Simulation summary

- Sc2CuIn3 (#25): r2SCAN electrons per atom (filled shells, In 5p) 2.5, band centre from the Fermi level (filled shells, In 5p) -3.00 eV
- Sc3Ru2Ga4 (#12): r2SCAN electrons per atom (filled shells, Ga 4p) 2.3, band centre from the Fermi level (filled shells, Ga 4p) -2.77 eV
- Ti4SnTe8 (#166): r2SCAN+rVV10 electrons per atom (filled shells, Ti 3d) 2.8, band centre from the Fermi level (filled shells, Ti 3d) -2.27 eV, electrons per atom (filled shells, Sn 5s) 1.8, band centre from the Fermi level (filled shells, Sn 5s) -6.76 eV, electrons per atom (filled shells, Sn 5p) 1.9, electrons per atom (filled shells, Te 5s) 1.8
- C17H22O5S (P1): r2SCAN+rVV10 electrons per atom (filled shells, S 3p) 4.1, band centre from the valence band top (filled shells, S 3p) -2.13 eV
- BaHgNpBr6 (#149): r2SCAN+rVV10 electrons per atom (filled shells, Ba 5p) 6.0, band centre from the valence band top (filled shells, Ba 5p) -12.87 eV, electrons per atom (filled shells, Hg 5d) 10, band centre from the valence band top (filled shells, Hg 5d) -4.42 eV, electrons per atom (filled shells, Np 6d) 2.2, electrons per atom (filled shells, Np 5f) 3.9
- KCdSbCl6 (P312): r2SCAN+rVV10 electrons per atom (filled shells, K 3p) 6.0, band centre from the valence band top (filled shells, K 3p) -12.02 eV, electrons per atom (filled shells, Cd 4d) 10, band centre from the valence band top (filled shells, Cd 4d) -7.29 eV, electrons per atom (filled shells, Sb 5s) 2.0, band centre from the valence band top (filled shells, Sb 5s) -6.91 eV
- PbHgNpBr6 (#163): r2SCAN+rVV10 electrons per atom (filled shells, Pb 6s) 2.0, band centre from the valence band top (filled shells, Pb 6s) -7.59 eV, electrons per atom (filled shells, Pb 6p) 1.3, electrons per atom (filled shells, Hg 5d) 10, band centre from the valence band top (filled shells, Hg 5d) -4.53 eV, electrons per atom (filled shells, Np 6d) 2.1
- YZr2Pb (#63): r2SCAN electrons per atom (filled shells, Pb 6p) 3.3, band centre from the Fermi level (filled shells, Pb 6p) -2.15 eV
- Hf2NbAl (P4/mmm): r2SCAN electrons per atom (filled shells, Hf 5d) 3.0, band centre from the Fermi level (filled shells, Hf 5d) -1.80 eV, electrons per atom (filled shells, Nb 4d) 4.4, band centre from the Fermi level (filled shells, Nb 4d) -1.54 eV, electrons per atom (filled shells, Al 3p) 2.4, band centre from the Fermi level (filled shells, Al 3p) -2.53 eV
- K2HgPdBr6 (#14): r2SCAN+rVV10 electrons per atom (filled shells, K 3p) 6.0, band centre from the valence band top (filled shells, K 3p) -12.90 eV, electrons per atom (filled shells, Hg 5d) 9.9, band centre from the valence band top (filled shells, Hg 5d) -6.52 eV, electrons per atom (filled shells, Pd 4d) 8.9, band centre from the valence band top (filled shells, Pd 4d) -1.94 eV
- MgPd3 (#59): r2SCAN electrons per atom (filled shells, Pd 4d) 9.5, band centre from the Fermi level (filled shells, Pd 4d) -2.48 eV
- Cr3B4 (#71): r2SCAN electrons per atom (filled shells, Cr 3d) 5.1, band centre from the Fermi level (filled shells, Cr 3d) -2.71 eV, electrons per atom (filled shells, B 2p) 2.6, band centre from the Fermi level (filled shells, B 2p) -5.51 eV
- Zr5Al2Sn (#140): r2SCAN electrons per atom (filled shells, Sn 5p) 3.1, band centre from the Fermi level (filled shells, Sn 5p) -2.54 eV
- Cs3K2AuSb2 (R-3m): r2SCAN+rVV10 electrons per atom (filled shells, Cs 5p) 6.0, band centre from the valence band top (filled shells, Cs 5p) -9.91 eV, electrons per atom (filled shells, K 3p) 6.0, band centre from the valence band top (filled shells, K 3p) -14.94 eV, electrons per atom (filled shells, Au 5d) 9.8, band centre from the valence band top (filled shells, Au 5d) -3.72 eV
- NaCu3V4O12 (Im-3): r2SCAN electrons per atom (filled shells, Cu 3d) 9.3, band centre from the Fermi level (filled shells, Cu 3d) -2.33 eV, electrons per atom (filled shells, V 3d) 3.0, band centre from the Fermi level (filled shells, V 3d) -4.34 eV, electrons per atom (filled shells, O 2p) 4.9, band centre from the Fermi level (filled shells, O 2p) -4.59 eV
- SrCo2(PO4)2·2H2O (#12): r2SCAN+U electrons per atom (filled shells, O 2p) 5.1, band centre from the valence band top (filled shells, O 2p) -3.87 eV
- Y5Al2Bi2 (#64): r2SCAN+rVV10 electrons per atom (filled shells, Y 4d) 2.0, band centre from the Fermi level (filled shells, Y 4d) -1.92 eV, electrons per atom (filled shells, Al 3p) 2.6, band centre from the Fermi level (filled shells, Al 3p) -1.64 eV, electrons per atom (filled shells, Bi 6s) 1.6, band centre from the Fermi level (filled shells, Bi 6s) -11.19 eV
- Pt2NbAl (P4/mmm): r2SCAN electrons per atom (filled shells, Pt 5d) 9.0, band centre from the Fermi level (filled shells, Pt 5d) -4.56 eV, electrons per atom (filled shells, Nb 4d) 4.2, band centre from the Fermi level (filled shells, Nb 4d) -2.64 eV, electrons per atom (filled shells, Al 3p) 2.3, band centre from the Fermi level (filled shells, Al 3p) -5.53 eV
- La3RuBi (#62): r2SCAN+rVV10 electrons per atom (filled shells, La 5d) 2.1, band centre from the Fermi level (filled shells, La 5d) -2.00 eV, electrons per atom (filled shells, La 4f) 0.2, band centre from the Fermi level (filled shells, La 4f) -1.82 eV, electrons per atom (filled shells, Ru 4d) 7.3, band centre from the Fermi level (filled shells, Ru 4d) -2.20 eV
- TlCuSbTe3 (#11): r2SCAN+rVV10 electrons per atom (filled shells, Tl 6s) 1.9, band centre from the Fermi level (filled shells, Tl 6s) -5.00 eV, electrons per atom (filled shells, Tl 6p) 1.2, electrons per atom (filled shells, Cu 3d) 9.8, band centre from the Fermi level (filled shells, Cu 3d) -2.48 eV, electrons per atom (filled shells, Sb 5s) 1.9
- RbSi (#218): r2SCAN electrons per atom (filled shells, Rb 4p) 6.0, band centre from the valence band top (filled shells, Rb 4p) -12.15 eV, electrons per atom (filled shells, Si 3p) 3.1, band centre from the valence band top (filled shells, Si 3p) -1.66 eV
- ordered Zr0.5Ti0.5Co (#63): r2SCAN electrons per atom (filled shells, Zr 4d) 3.3, band centre from the Fermi level (filled shells, Zr 4d) -2.56 eV, electrons per atom (filled shells, Ti 3d) 2.9, band centre from the Fermi level (filled shells, Ti 3d) -2.18 eV, electrons per atom (filled shells, Co 3d) 7.8, band centre from the Fermi level (filled shells, Co 3d) -2.54 eV
- CaAg4In2Ga (R-3m): r2SCAN electrons per atom (filled shells, Ga 4s) 1.5, band centre from the Fermi level (filled shells, Ga 4s) -6.08 eV, electrons per atom (filled shells, Ga 4p) 2.3, band centre from the Fermi level (filled shells, Ga 4p) -3.67 eV
- Pu3Pb (#221): r2SCAN electrons per atom (filled shells, Pu 6d) 2.1, band centre from the Fermi level (filled shells, Pu 6d) -1.98 eV, electrons per atom (filled shells, Pu 5f) 5.4, band centre from the Fermi level (filled shells, Pu 5f) -1.22 eV, electrons per atom (filled shells, Pb 6s) 1.2, band centre from the Fermi level (filled shells, Pb 6s) -8.89 eV